{"compound": "orthorhombic Ba₂PtAu₂", "space_group": "#63", "method": "DFT-r2SCAN", "cell volume per atom [Å^3/atom]": 30}
{"compound": "CrB-type ThRh", "method": "r2SCAN, from the Fermi surface", "average plasma frequency [eV]": 5.42}
{"compound": "monoclinic La₂Nb₂C₃", "space_group": "#11", "method": "DFT-r2SCAN", "formation energy per atom [eV per atom]": -0.4}
{"compound": "Ba2CaZn2", "space_group": "I4/mmm", "method": "DFT-r2SCAN", "calculated density [g/cm3]": 4.21, "cohesion energy [eV per atom]": 1.97, "DOS(EF) [per eV per atom]": 0.88}
{"compound": "Sc8Zr4Co2RuSnGe2", "space_group": "Immm", "method": "DFT-r2SCAN", "calculated density [g/cm3]": 5.44, "cohesion energy [eV per atom]": 5.02, "DOS(EF) [per eV per atom]": 0.553}
{"compound": "monoclinic Ta₅AlC₆", "space_group": "#12", "method": "DFT-r2SCAN", "incompressibility [GPa]": 318}
{"compound": "trigonal CoNiSb₂", "space_group": "#164", "method": "DFT-r2SCAN", "remark": "the magnetic order is undecided", "magnetic moment per atom [μB per atom]": 0.0}
{"compound": "tetragonal Na₅Sr₅Sm₆SbS₁₅", "space_group": "#119", "method": "r2SCAN+rVV10", "formation energy per atom [eV per atom]": -2.1}
{"compound": "AgBiS2", "space_group": "R-3m", "method": "DD-RSH-CAM with spin-orbit coupling", "computed Eg^dir − Eg (DD-RSH-CAM) [eV]": 0.62}
{"compound": "TaNiB2", "space_group": "Cmcm", "system": "(150) surface, no spin", "method": "DFT-PBEsol", "surface energy γ [J m-2]": 2.9}
{"compound": "Sr15W8PoO40", "space_group": "P1", "method": "DFT-r2SCAN", "calculated density [g/cm3]": 6.74, "formation energy with respect to competing phases [meV atom⁻¹]": 48, "cohesion energy [eV per atom]": 6.07}
{"compound": "trigonal Y₂ScN₃", "space_group": "#164", "method": "DFT-r2SCAN", "formation energy per atom [eV per atom]": -2.0}
{"compound": "cubic Ba₄Ag₃Si₂₀", "space_group": "#218", "system": "(100)-oriented surface", "method": "DFT-r2SCAN", "surface energy γ [J m-2]": 0.9}
{"compound": "triclinic La₃ThW₆O₂₄", "space_group": "#1", "system": "non-spin-polarized", "method": "DFT-HSE06", "computed electronic band gap [eV]": 2.2}
{"compound": "cubic Ti₂₆IrN₂₇", "space_group": "#225", "system": "non-spin-polarized", "method": "DFT-r2SCAN", "formation energy per atom [eV per atom]": -1.8}
{"compound": "tetragonal LiAgCu₂I₄", "space_group": "#121", "method": "DFT-r2SCAN", "incompressibility [GPa]": 29}
{"compound": "monoclinic Ra₂B₂O₅", "space_group": "#14", "method": "DFT-r2SCAN", "magnetic moment per atom [μB per atom]": 0.0}
{"compound": "tetragonal Pt₃Ga₂Si₄", "space_group": "#127", "method": "DFT-r2SCAN", "cell volume per atom [Å^3/atom]": 16}
{"compound": "Cs2InAsTe", "space_group": "Pmna", "method": "r2SCAN+rVV10", "magnetic moment per atom [μB per atom]": 0.0}
{"compound": "trigonal Zn₂In₂S₅", "space_group": "#164", "method": "r2SCAN+rVV10", "calculated density [g/cm3]": 4.31, "formation energy with respect to competing phases [meV atom⁻¹]": 144, "cohesion energy [eV per atom]": 3.40, "DOS(EF) [per eV per atom]": 0.10}
{"compound": "trigonal InGa₃Sb₃As", "space_group": "#156", "method": "the study of doping limits (r2SCAN+rVV10, against HSE06's band edges)", "CBM energy minus n-type Fermi-level pinning energy [eV]": -0.45, "p-type doping limit above the VBM [eV]": -0.93}
{"compound": "monoclinic Pt₈AlGe₇", "space_group": "#6", "system": "(011)-oriented surface, slab: large", "method": "RPBE", "energy of oxygen adsorption with the revised Perdew–Burke–Ernzerhof (RPBE) functional [eV]": 0.41, "RPBE Ead(CO) [eV]": -0.56, "difference in adsorption energy (O minus CO) calculated with the RPBE functional [eV]": 0.97}
{"compound": "Sn4B2O11", "space_group": "Pnc2", "method": "DFT-r2SCAN", "cell volume per atom [Å^3/atom]": 12}
{"compound": "tetragonal NaCu₄Cd₇", "space_group": "#127", "system": "(201)-oriented surface", "method": "DFT-PBEsol", "WF [eV]": 3.7}